bare Rh(111), ordered monolayer of the alcohol C18H38O (R-OH → RO* + ½ H2, R = octadecyl), 4.6 molecules per nm², 2 per cell; BEEF-vdW on rev-vdW-DF2 geometries (remark: this kind of calculation missed its lab check; such changes were mostly too negative); work function difference (coated minus uncoated): -1.27 eV
bare tetragonal SrTiO3(001), TiO2-ended, ordered monolayer of the phosphonic acid C6H7O3P (R-PO(OH)2 → RPO3H* + H*, R = phenyl, H* on a surface anion), 4.95 molecules per nm², 3 per cell; r2SCAN+rVV10 on rev-vdW-DF2 geometries (remark: this kind of calculation missed its lab check; such changes were mostly too negative; not every molecule is bonded to the surface; protons moved, so the layer isn't quite the equation's product); work function change upon coating (vacuum level shift, no band bending): -1.04 eV
rutile GeO$_{2}$, clean (110) surface, ordered monolayer of the alcohol C8H18O (R-OH → RO* + H*, R = octyl, H* on a surface anion), 3.74 molecules per nm², 2 per cell; BEEF-vdW on rev-vdW-DF2 geometries (remark: this kind of calculation missed its lab check; sensitive to the slab's thickness; such changes were mostly too negative; protons moved, so the layer isn't quite the equation's product); work function change upon coating (vacuum level shift, no band bending): -2.28 eV
clean (110) facet of NiAl, ordered monolayer of the phosphonic acid C12H24F3O3P (R-PO(OH)2 → RPO3H* + ½ H2, R = 12,12,12-trifluorododecyl), 2.89 molecules per nm², 1 per cell; optB88-vdW on rev-vdW-DF2 geometries (remark: this kind of calculation missed its lab check; such changes were mostly too negative; noisy by about 0.05 eV); work function difference (coated minus uncoated): -1.15 eV
(111) face of bare gold, ordered monolayer of the carboxylic acid C3H6O2 (R-COOH → RCOO* + ½ H2, R = ethyl), 4.58 molecules per nm², 1 per cell; r2SCAN+rVV10 on rev-vdW-DF2 geometries (remark: this kind of calculation missed its lab check; such changes were mostly too negative; without the herringbone reconstruction); work function difference (coated minus uncoated): -0.76 eV
(111) face of bare iridium, ordered monolayer of the carboxylic acid C12H25NO2 (R-COOH → RCOO* + ½ H2, R = 11-aminoundecyl), 4.49 molecules per nm², 2 per cell; optB88-vdW on rev-vdW-DF2 geometries (remark: this kind of calculation missed its lab check; such changes were mostly too negative; noisy by about 0.05 eV); work function difference (coated minus uncoated): -2.30 eV
bare Ta(110), ordered monolayer of the amine C6H7N (R-NH2 → RNH2*, R = phenyl), 3.72 molecules per nm², 2 per cell; r2SCAN+rVV10 on rev-vdW-DF2 geometries (remark: this kind of calculation missed its lab check; such changes were mostly too negative; a ring has leant over, and binds through its carbons); work function difference (coated minus uncoated): -2.27 eV
bare GaN(10-10), ordered monolayer of the phosphonic acid C12H24F3O3P (R-PO(OH)2 → RPO3H* + H*, R = 12,12,12-trifluorododecyl, H* on a surface anion), 3.04 molecules per nm², 1 per cell; BEEF-vdW on rev-vdW-DF2 geometries (remark: this kind of calculation missed its lab check; such changes were mostly too negative; protons moved, so the layer isn't quite the equation's product); work function change upon coating (vacuum level shift, no band bending): 1.30 eV